the dissociation of aqueous [Si(C2HO4)(OH)3(H2O)] into [Si(C2O4)(OH)3]⁻, H⁺ and H2O (ligand, in any protonation state: oxalate) was studied in r2SCAN-D4/SMD//B3LYP-D4 with no outer waters and a literature proton hydration energy (remark: the same calculation in ωB97M-V/SMD missed its lab check; the method's mean absolute error on like measurements is 4.0 log units), where its pKa value at 25 °C equals -5.8.
Within ωB97M-V/SMD//B3LYP-D4 with 12 explicit outer waters, the acid dissociation [Pd(OH)5(H2O)]⁻ ⇌ [Pd(OH)6]²⁻ + H⁺ in aqueous solution (remark: this method missed its lab check; the method's mean absolute error on like measurements is 1.6 log units) is found to have a pKa value at 25 °C of 7.5 and a standard Gibbs free energy change for the reaction at 25 °C of 42.9 kJ/mol.
the acid dissociation [VO(O2)(OH)2]⁻ ⇌ [VO2(O2)(OH)]²⁻ + H⁺ in aqueous solution (ligand, in any protonation state: peroxide) was studied in ωB97M-V/SMD//B3LYP-D4 with 12 explicit outer waters plus a DLPNO-CCSD(T) correction found without them (remark: the same calculation in ωB97M-V/SMD missed its lab check; the method's mean absolute error on like measurements is 1.9 log units; a large T1 diagnostic), where its pKa value at 25 °C equals 5.8.
the aqueous equilibrium [RuF5(H2O)]²⁻ ⇌ [RuF5(OH)]³⁻ + H⁺ was studied in ωB97M-V/C-PCM//B3LYP-D4 with no outer waters and a literature proton hydration energy (remark: the same calculation in ωB97M-V/SMD missed its lab check), where its pKa value at 25 °C equals 15.8.
Within r2SCAN-D4/SMD//B3LYP-D4 with 12 explicit outer waters, the aqueous equilibrium [Si(C2H3O2)(OH)4]⁻ ⇌ [SiO2(C2H3O2)(OH)]²⁻ + H2O + H⁺ (ligand, in any protonation state: acetate) (remark: the same calculation in ωB97M-V/SMD missed its lab check; the method's mean absolute error on like measurements is 2.6 log units) is found to have a pKa value at 25 °C of 7.7.
Within ωB97M-V/SMD//B3LYP-D4 with 12 explicit outer waters plus a DLPNO-CCSD(T) correction found without them, the reaction [TaF2(OH)3(H2O)](aq) ⇌ [TaF2(OH)4]⁻(aq) + H⁺(aq) (remark: the same calculation in ωB97M-V/SMD missed its lab check; the method's mean absolute error on like measurements is 1.9 log units) is found to have a pKa value at 25 °C of 6.1.
the reaction [Ge(HPO4)(OH)3]⁻ + H2O ⇌ [Ge(HPO4)(OH)4]²⁻ + H⁺ in aqueous solution (ligand, in any protonation state: phosphate) was studied in ωB97M-V/SMD//B3LYP-D4 with 12 explicit outer waters plus a DLPNO-CCSD(T) correction found without them (remark: the same calculation in ωB97M-V/SMD missed its lab check; the method's mean absolute error on like measurements is 1.9 log units), where its pKa value at 25 °C equals 8.4.
Within LC-ωPBE-D3(BJ)/SMD//B3LYP-D4 with no outer waters and a literature proton hydration energy, the aqueous protolysis reaction [In(C2H7NO)(H2O)4]³⁺ ⇄ [In(C2H7NO)(OH)(H2O)3]²⁺ + H⁺ (ligand, in any protonation state: ethanolamine) (remark: the same calculation in ωB97M-V/SMD missed its lab check; the method's mean absolute error on like measurements is 4.1 log units) is found to have a pKa value at 25 °C of 1.6.
Within ωB97M-V/SMD//B3LYP-D4 with 12 explicit outer waters, the aqueous equilibrium H2O2 ⇌ HO2⁻ + H⁺ (ligand, in any protonation state: peroxide) (remark: the method's mean absolute error on like measurements is 1.1 log units) is found to have a pKa value at 25 °C of 9.7 and a standard Gibbs free energy change for the reaction at 25 °C of 55.3 kJ/mol.
the reaction [MoCl(H2O)5]²⁺ ⇌ [MoCl(OH)(H2O)4]⁺ + H⁺ in aqueous solution was studied in r2SCAN-D4/SMD//B3LYP-D4 with 12 explicit outer waters (remark: the same calculation in ωB97M-V/SMD missed its lab check; the method's mean absolute error on like measurements is 2.6 log units), where its pKa value at 25 °C equals 2.6.
Within ωB97M-V/SMD//B3LYP-D4 with no outer waters and a literature proton hydration energy, the aqueous equilibrium [Cr(NH3)4(H2O)2]³⁺ ⇌ [Cr(NH3)4(OH)(H2O)]²⁺ + H⁺ (remark: this method missed its lab check; the method's mean absolute error on like measurements is 4.1 log units) is found to have a pKa value at 25 °C of -1.2 and a standard Gibbs free energy change for the reaction at 25 °C of -6.6 kJ/mol.
Within PBE0-D3(BJ)/SMD//B3LYP-D4 with no outer waters and a literature proton hydration energy, the dissociation of [Mn(HO2)(H2O)5]²⁺ into [Mn(O2)(H2O)4]⁺, H2O and H⁺ in water (ligand, in any protonation state: peroxide) (remark: the same calculation in ωB97M-V/SMD missed its lab check; the method's mean absolute error on like measurements is 4.1 log units; spin-contaminated) is found to have a pKa value at 25 °C of -3.5.
Within PBE0-D3(BJ)/SMD//B3LYP-D4 with 12 explicit outer waters, the aqueous ionization of [Si(OH)3(H2O)2]⁺ to [Si(OH)4] and H⁺ accompanied by H2O loss (remark: the same calculation in ωB97M-V/SMD missed its lab check; the method's mean absolute error on like measurements is 2.2 log units) is found to have a pKa value at 25 °C of -8.8.
Within PBE0-D3(BJ)/SMD//B3LYP-D4 with no outer waters and a literature proton hydration energy, the reaction [RuO(OH)4](aq) ⇌ [RuO3(OH)(H2O)]⁻(aq) + H⁺(aq) (remark: the same calculation in ωB97M-V/SMD missed its lab check; the method's mean absolute error on like measurements is 4.1 log units) is found to have a pKa value at 25 °C of 8.5.
the aqueous equilibrium [Ru(OH)(H2O)5]²⁺ ⇌ [Ru(OH)2(H2O)4]⁺ + H⁺ was studied in PBE0-D3(BJ)/SMD//B3LYP-D4 with 12 explicit outer waters (remark: the same calculation in ωB97M-V/SMD missed its lab check; the method's mean absolute error on like measurements is 2.2 log units), where its pKa value at 25 °C equals 2.6.
Within ωB97M-V/C-PCM//B3LYP-D4 with no outer waters and a literature proton hydration energy, the aqueous equilibrium [Al(C5H7O2)(H2O)4]²⁺ ⇌ [Al(C5H7O2)(OH)(H2O)3]⁺ + H⁺ (ligand, in any protonation state: acetylacetonate) (remark: the same calculation in ωB97M-V/SMD missed its lab check) is found to have a pKa value at 25 °C of -3.9.